With DFT-r2SCAN, we obtain for an O vacancy with added H near the interface of amorphous ZrO2 on amorphous Al2O3 (0.1 Å into the amorphous Al2O3 from interface 1) (remark: one site in one model; the glass itself may hold the carrier; the same calculation in HSE06 missed its lab check) a 0/-1 trap level above the valence band edge of amorphous ZrO₂ of 3.95 eV.
Calculations on interstitial O near the interface of amorphous ZrO2 on amorphous SiO2 (0.4 Å into the amorphous ZrO2 from interface 1, bonded to 1 O + 1 Zr at charge +2, bonded to 1 Si + 1 Zr at charge -2) with DFT-r2SCAN (remark: one site in one model; one charge is only metastable; the glass itself may hold the carrier; includes a wider rearrangement of the stack; not converged with the cell's size; the same calculation in HSE06 missed its lab check) yield a +2/+1 trap level above the valence band edge of amorphous ZrO₂ of -0.19 eV.